DFT results

Compound; Symmetry; Functional; Result
Fe2Rh5Ir; I4/mmm; r2SCAN; calculated Eg^SOC 0.00 eV
BaBiAuTe3; P21/m; r2SCAN+rVV10; "unsigned quadrupole coupling constant (QCC) of Bi 131 MHz; position of the highest-frequency peak in the bismuth NQR spectrum 21.9 MHz"